Computed values

With DFT (PBEsol), we obtain for ZnCuIrZr (I-4m2) a ρ × λ (directional average) of 19.06 10⁻¹⁶ Ω m², a resistivity–mean free path product in the basal plane of 18.95 10⁻¹⁶ Ω m², an out-of-plane (c-axis) ρλ product of 19.29 10⁻¹⁶ Ω m² and a Hill-averaged Poisson ratio of 0.398.